Calculated properties

Compound & Symmetry & System & Method & Remark & Result & experiment \\
\hline
(0 2 1) ScNi₃Zn₉ surface & C2/m & slab: large & RPBE & - & E_ad of Cl using RPBE -1.62 eV & - \\
SrSn₂O₃ & Pcca & - & G₀W₀@r2SCAN (with r2SCAN's spin-orbit coupling added) & - & calculated min. direct gap (G0W0, incl. SOC) 3.90 eV; calculated G₀W₀+SOC gap difference E_g(direct) − E_g(fundamental) 0.18 eV & - \\
PbCu₂SiS₄ & P3₂21 & - & r²SCAN & - & density 5.09 g/cm3; formation energy with respect to competing phases 17 meV per atom; cohesive energy of the solid 3.97 eV atom⁻¹ & PbCu2SiS4 (α, trigonal): density = 5.0664 g/cm³ (calculated from X-ray cell) \\
Ba6Al2O8(O2) & I4/m & (100) surface & r²SCAN & - & surface energy γ 0.62 J/m^2 & - \\
PbAu3O6 & C2/m & neutral O vacancy & r²SCAN & - & change in net magnetic moment per vacancy -1.92 μB & - \\
ytterbium orthoaluminate & Pnma & - & r²SCAN & - & elastic shear modulus 126 GPa; Young's modulus of elasticity 316 GPa & - \\
Fe₃Pd₈ & I4/mmm & - & r²SCAN & - & cell volume per atom 14.3 Å³/atom & - \\
β-BBO (barium metaborate) & - & (01-12) surface plane & r²SCAN & - & H₂O adsorption energy at a metal or metalloid cation site -1.15 eV; NH₃ adsorption energy at a metal or metalloid cation site -0.82 eV; E_ads(H₂O) − E_ads(NH₃) on a metal or metalloid ion -0.32 eV & - \\
4H-zinc(II) sulfide & P6₃mc & - & HSE & - & calculated band gap E_g 3.41 eV & band gap = 3.85 eV (4H) \\
(10-12) LiTi₂Ir₃ surface & P-3m1 & - & r²SCAN & - & surface energy γ 2.62 J/m^2 & - \\
(3 1 1) niobium hemicarbide surface & Fd-3m & - & r²SCAN & - & work function Φ 3.95 eV & - \\
ordered Ba₀.₅Sr₀.₅O & R-3m & - & an optimally tuned hybrid with spin-orbit coupling & - & calculated band gap E_g 4.74 eV & - \\
KYCdSe₃ & Cmcm & - & HSE06+D3 & - & enthalpy of formation -1.55 eV atom⁻¹ & - \\
P₄O₃S₆ & P2₁/m & Cr at the P position (Cr_P) & the study of a defect in HSE06 (with r2SCAN+rVV10's lattice and size correction) & - & donor level below the CBM (HSE06) 3.80 eV; defect acceptor ionization energy E_A − E_V calculated with HSE06 2.42 eV; deepest defect transition level measured from the nearer of the VBM and CBM (HSE06) 1.78 eV & - \\
MgTiRh & P4/nmm & - & r²SCAN & - & net magnetic moment μ 0.00 μB per atom & - \\
Sc₅SbTe₄ & I4/m & - & r2SCAN+rVV10 & - & density 5.64 g/cm3; formation energy with respect to competing phases 54 meV per atom; cohesive energy of the solid 4.64 eV atom⁻¹; DOS(E_F) 0.68 per eV per atom & - \\
HgSnS & P2₁/m & - & r2SCAN+rVV10 & - & density 7.11 g/cm3; formation energy with respect to competing phases 92 meV per atom; cohesive energy of the solid 2.68 eV atom⁻¹; DOS(E_F) 0.04 per eV per atom & - \\
(0 1 0) lanthanum dititanate surface & Cmc2₁ & - & HSE06, as a correction to r2SCAN & - & electron affinity (EA) from the HSE06 hybrid functional 2.95 eV; HSE06 ionization potential 7.50 eV & - \\
half-Heusler ScAuSn & F-43m & - & HSE & - & p-type Fermi surface complexity factor calculated with the HSE06 hybrid functional 2.3; smallest eigenvalue of the HSE06 hole effective mass tensor 0.47 mₑ; largest principal hole effective mass (HSE06) 0.47 mₑ; smallest HSE06 direct gap between the top two valence bands near the band edge 0.00 eV; assured p-type complexity factor at the HSE06 level 2.3; assured DOS mass m_d* for holes from HSE06 0.81 mₑ & - \\
Y₃MgIn₂ & Cmmm & - & r2SCAN+rVV10 & 62% if the elements aren't told apart & Wulff area ratio A_{hkl}/A_total for the dominant form 36 % & - \\
bismuth orthotantalate & Pbcn & - & r²SCAN & - & net magnetic moment μ 0.00 μB per atom & - \\
CuRh₂Te₄ & Fd-3m & - & r²SCAN & - & net magnetic moment μ 0.00 μB per atom & - \\
Cd₃BeTe₄ & P-43m & - & r²SCAN & - & density 5.61 g/cm3; formation energy with respect to competing phases 32 meV per atom; cohesive energy of the solid 2.52 eV atom⁻¹ & - \\
(3 2 1) ScNb₂Al₄ surface & I4/mmm & - & r²SCAN & - & surface energy γ 2.04 J/m^2 & - \\
SrCu2Zn3 & P6/mmm & - & r²SCAN & - & elastic shear modulus 30 GPa; Young's modulus of elasticity 80 GPa & - \\
Zr₂CoNi & Amm2 & - & r²SCAN & - & crystal elongation from the Wulff construction 1.08; flatness of the equilibrium crystal habit 1.05; surface energy weighted by Wulff facet area fractions 1.862 J/m^2; formation energy E_f of 5 nm NPs -0.091 eV atom⁻¹ & - \\
Ca₁₆OsSi₇O₃₂ & Cm & - & r²SCAN & - & incompressibility 96 GPa & - \\
rock-salt lutetium monobismuthide & - & - & r²SCAN & - & net magnetic moment μ 0.00 μB per atom & - \\
Ba₃SnN & P4/mmm & - & r²SCAN & the magnetic order is undecided & largest atomic magnetic moment 0.33 μB; spontaneous magnetization 0.06 T; magnitude of the spin polarisation P at the Fermi energy 69 %; ferromagnetic stabilization energy relative to the lowest competing magnetic order 0.0 meV per magnetic atom & - \\
U₄Ir₇Ge₆ & Im-3m & - & r²SCAN & - & incompressibility 175 GPa & - \\
Gd₆NiTe₂ & P-62m & - & r²SCAN & - & enthalpy of formation -0.79 eV atom⁻¹ & - \\
monoclinic niobium(IV) telluride & C2/m & scheme: MBD-FI, parts: layers & HSE06+MBD-FI (on r2SCAN+rVV10's structures) & - & E_exf (HSE06+MBD-FI) 30.25 meV/Å² & - \\